First-principles data

Calculations on orthorhombic ordered Hf₀.₂₅Zr₀.₇₅O₂ (C222) with DFT (PBEsol) yield a mean electron mass of 0.62 electron masses.
With DFT (PBEsol), we obtain for tetragonal ordered Sr₀.₅Ca₀.₅HfO₃ (I4̄2m) a mean electron mass of 0.81 electron masses.
Calculations on rhombohedral ordered In₁.₅Ga₀.₅S₃ (R3) (+1.5% (0001) biaxial strain) with DFT (PBEsol) (remark: doubtful: the gap is so narrow that the bands may be inverted) yield a mean electron mass of 0.06 electron masses.
With mBJ, we obtain for NaLaPb2O6 (I-42m) (on the lattice of NaLaSn2O6) a mean electron mass of 0.29 electron masses.
Calculations on monoclinic ordered In₀.₂₅Ga₀.₂₅Al₀.₅N (Pm) with mBJ yield a mean electron mass of 0.28 electron masses.
Calculations on a two-dimensional crystal of GeBiSbTe₄ (biaxial strain ε_∥ = -0.5%) with WC yield a mean electron mass of 0.09 electron masses.
Calculations on monoclinic GaAl₅As₆ (Cm) with optB88-vdW yield a mean electron mass of 0.12 electron masses.
With GLLB-SC, we obtain for WMoO6 (Amm2) (remark: doubtful) a mean electron mass of 0.59 electron masses.
Calculations on Dion–Jacobson layered perovskite CsCa₂Nb₃O₁₀ (P4/mmm) with DFT (PBE) yield a mean electron mass of 0.46 electron masses.
Calculations on hexagonal AlBNP (P6̄m2) with r2SCAN+D3(BJ) yield a mean electron mass of 0.23 electron masses.
Calculations on monoclinic ScInO₃ (Cm) with DFT (r2SCAN) yield a mean electron mass of 0.40 electron masses.
Calculations on Pb3ZrSn2O9 (Cmmm) with PBE+U yield a mean electron mass of 0.39 electron masses.